First-principles data

Calculations on Ti2CTe2 (Fmmm, orthorhombic) with optB88-vdW yield a density of states within about 0.4 eV of the Fermi level of 0.653 states/eV per atom.
Calculations on Mg2CdZn2CuO6 (Cm, monoclinic) with PBE (remark: doubtful) yield a density of states within about 0.4 eV of the Fermi level of 0.245 states/eV per atom and a spin polarisation near the Fermi level of -67.86 %.
Calculations on a neutral Ir-on-Li antisite in LiIrGa2 (I4/mmm) (under +1.5% of biaxial strain in the (001) plane, 32-atom cell) with PBEsol yield a density of states within about 0.4 eV of the Fermi level of 0.323 states/eV per atom.
Calculations on a neutral N monovacancy in HfZrCN (R3m, rhombohedral) (28-atom cell) with PBE yield a density of states within about 0.4 eV of the Fermi level of 0.238 states/eV per atom.